First-principles data

Within r²SCAN, a nearest-neighbor Se_Si–H_i pair in diamond cubic elemental silicon (#227) (total magnetic moment 0 μB for q = +1 and 1 μB for q = 0) (remark: depends on the cell's size; such values missed their lab check) is found to have an E(q = +1, Req of q = 0) − E(q = +1, Req of q = +1) of 0.02 eV, a Huang–Rhys factor in charge state +1, starting from the geometry of charge state 0 of 0.95, an effective vibrational energy ħΩ of the charge +1 state along the +1/0 configuration coordinate of 25 meV, an E(q = 0, Req of q = +1) − E(q = 0, Req of q = 0) of 0.02 eV, a Huang–Rhys factor in charge state 0, starting from the geometry of charge state +1 of 0.87 and an effective vibrational energy ħΩ of the charge 0 state along the +1/0 configuration coordinate of 23 meV.
gaseous BiH⁻ (doublet, anion of: bismuth monohydride) was studied in ωB97X-D3(BJ), where its zero point energy (ZPE) equals 0.107 eV and its harmonic frequency ωe equals 1720 cm^-1.
Within DLPNO-CCSD(T)/CBS//B3LYP-D4 plus ωB97M-V/SMD solvation with no outer waters, the aqueous equilibrium [Pt(H2O)4]²⁺ + NH3 ⇌ [Pt(NH3)(H2O)3]²⁺ + H2O (remark: the same calculation in ωB97M-V/SMD missed its lab check; the method's mean absolute error on like measurements is 9.5 log units) is found to have a common logarithm of the equilibrium binding constant at 25 °C of 17.5.
gaseous ZrCl3(Me-amd) (Me-amd: N,N'-dimethylacetamidinato) was studied in PBE0-D3(BJ), where its d_min(Zr-Cl), central atom to ligand equals 2.339 Å, its longest Zr–Cl distance from central atom to ligand equals 2.375 Å, its d_min(Zr-N), central atom to ligand equals 2.172 Å, its longest Zr–N distance from central atom to ligand equals 2.193 Å, its partial charge on the central Zr from IAO population analysis equals 1.36 e and its QTAIM charge on the central Zr equals 2.45 e.
Within TASK, near-interface oxygen vacancy in a-Al2O3/a-InGaZnO4 (interface 2, depth 1.4 Å into a-Al2O3, 3 aluminum neighbors) (remark: one site in one model; one charge is only metastable; a nearby site is lower; a lower state of another sort isn't counted; not converged with the cell's size; a lower structure may be missing; the same calculation in HSE06 missed its lab check) is found to have a (+2/+1) charge transition level above the VBM of amorphous InGaZnO4 of 3.84 eV and a (+2/0) charge transition level above the VBM of amorphous InGaZnO4 of 2.77 eV.
Within ωB97M-V/SMD//B3LYP-D4 with no outer waters and a literature proton hydration energy, the aqueous half-reaction [Fe(C2H3N3)(H2O)5]³⁺ + e⁻ ⇌ [Fe(C2H3N3)(H2O)5]²⁺ (ligand, in any protonation state: 1,2,4-triazole) (remark: this method missed its lab check; the method's mean absolute error on like measurements is 0.49 V) is found to have a standard-state reduction potential referenced to SHE of 1.97 V.
The point defect Ge_Al in 2H-aluminium nitride (charge state +1, free-carrier scattering neglected, defect concentration 1 × 10²⁰ cm⁻³, directionally averaged) was studied in r²SCAN + T-matrix and Boltzmann transport (remark: this method missed its lab check on dopants that give free carriers; the defect's scattering is probably a little low), where its thermal conductivity (lattice part, 200 K) equals 294 W/(m K), its thermal conductivity (lattice part, 400 K) equals 142 W/(m K) and its thermal conductivity (lattice part, 600 K) equals 96.4 W/(m K).
the gas-phase dissociation GaH2(OEt)⁺ → GaH(OEt)⁺ + H was studied in ωB97M-V//ωB97X-D3(BJ) (remark: not checked against measurements), where its D(0 K) equals 1.08 eV.